First-principles data

At the r²SCAN with HSE06 band edges level, Pt on Ge's site in PtIn6Ge2O9 (Fm-3m) shows an emission width at 300 K (hole capture at charge -2) of 0.32 eV.
According to r²SCAN with HSE06 band edges, a N-on-O substitution in bixbyite In2O3 (#206) has an emission width at 300 K (hole capture at charge -1) of 0.52 eV.
At the r²SCAN+rVV10 with HSE06 band edges level, a Zn-on-Te antisite in Zn3BeTe4 (#215) shows an emission width at 300 K (electron capture at charge 0) of 0.33 eV.
At the r²SCAN with HSE06 band edges level, a F-on-O substitution in coesite (SiO2) (site 8f at 0.21 0.46 0.98) shows an emission width at 300 K (hole capture at charge 0) of 1.04 eV.
According to r²SCAN with HSE06 band edges, a S-on-N substitution in La(CN2)Cl (#11) (site 2e at 0.12 0.25 0.88) has an emission width at 300 K (hole capture at charge -1) of 0.72 eV.
According to r²SCAN with HSE06 band edges, a La-on-Sr substitution in Sr2InNbO6 (#14) (remark: further charges may be stable) has an emission width at 300 K (hole capture at charge 0) of 0.64 eV.
According to r²SCAN with HSE06 band edges, Si on N's site in Ca3N2 (R-3c) (remark: further charges may be stable) has an emission width at 300 K (hole capture at charge -1) of 0.37 eV.
According to r²SCAN with HSE06 band edges, a native O interstitial in BaSr2O3 (#71) (remark: further charges may be stable) has an emission width at 300 K (hole capture at charge -2) of 0.62 eV.
According to HSE06, a Mg-on-Ga substitution in ordered Ga0.25Al1.75O3 (#148) (remark: further charges may be stable) has an emission width at 300 K (electron capture at charge 0) of 0.80 eV.
At the r²SCAN with HSE06 band edges level, an Al-on-Sn substitution in Sn(SeO3)2 (#14) (remark: further charges may be stable) shows an emission width at 300 K (electron capture at charge 0) of 0.67 eV.
According to r²SCAN with HSE06 band edges, a native Cu interstitial in Cu3PS4 (#31) (remark: further charges may be stable) has an emission width at 300 K (hole capture at charge -1) of 0.30 eV.
At the r²SCAN with HSE06 band edges level, a F-on-S substitution in CaCu2S2 (#164) shows an emission width at 300 K (hole capture at charge -1) of 0.39 eV.
At the r²SCAN with HSE06 band edges level, a U-on-Pb antisite in PbUO4 (#57) (remark: further charges may be stable) shows an emission width at 300 K (electron capture at charge +3) of 0.46 eV.
At the HSE06 level, a missing Sr atom in Sr2Al6O11 (#58) (site 4g at 0.04 0.15 0) (remark: further charges may be stable) shows an emission width at 300 K (electron capture at charge -1) of 0.86 eV.
At the r²SCAN+rVV10 with HSE06 band edges level, a missing Te atom in MgZnTeSe (#160) shows an emission width at 300 K (hole capture at charge +1) of 0.53 eV.
At the r²SCAN with HSE06 band edges level, a native O interstitial in Ba3Ti2O7 (#42) shows an emission width at 300 K (hole capture at charge -2) of 0.53 eV.
According to r²SCAN with HSE06 band edges, Si on Sb's site in Sr2ScSbO6 (P21/c) (remark: further charges may be stable) has an emission width at 300 K (electron capture at charge 0) of 0.74 eV.
At the r²SCAN+rVV10 with HSE06 band edges level, P on S's site in Se2S (C2) shows an emission width at 300 K (electron capture at charge 0) of 0.23 eV.
At the r²SCAN+rVV10 with HSE06 band edges level, a missing Se atom in 3R-WSe2 (site 3a at 0 0 0.25) shows an emission width at 300 K (hole capture at charge -1) of 0.19 eV.
According to r²SCAN+rVV10 with HSE06 band edges, O vacancy in BiAuO3 (Pnma) (site 8d at 0.12 0.55 0.69) (remark: further charges may be stable) has an emission width at 300 K (electron capture at charge +1) of 0.44 eV.
At the r²SCAN with HSE06 band edges level, a Mn-on-Y substitution in SrYF5 (#15) shows an emission width at 300 K (electron capture at charge 0) of 1.05 eV.
At the HSE06 level, a C-on-O substitution in MgO (#225) shows an emission width at 300 K (hole capture at charge -1) of 0.73 eV.
According to DD-RSH-CAM, a Mg-on-Y substitution in cubic Y2O3 (site 24d at 0.28 0 0.25) (remark: further charges may be stable) has an emission width at 300 K (electron capture at charge 0) of 0.74 eV.
According to r²SCAN+rVV10 with HSE06 band edges, a Sb-on-Ge substitution in Cu2ZnGeTe3S (#8) (remark: further charges may be stable) has an emission width at 300 K (hole capture at charge 0) of 0.16 eV.